DFT results

Ga6Mg5Zn(001) slab (space group Immm), 12.7 Å thick by r2SCAN (remark: doubtful) => mean density of states in a window of roughly ±0.2 eV centred on EF 0.330 states/eV per atom
ScZr7(010) slab (space group Immm), 9.8 Å thick by HSE06 => mean density of states in a window of roughly ±0.2 eV centred on EF 0.650 states/eV per atom